Calculated properties

| Compound | Symmetry | Case | Method | Magnetization M [μ_B/atom] |
|---|---|---|---|---|
| Na2CoSnO4 (sodium cobalt tin oxide) | Pc | - | r2SCAN meta-GGA | 0.38 |
| MnI2 | C2/m | +3.6% uniaxial strain along [010], other dimensions held | mBJ | 0.00 |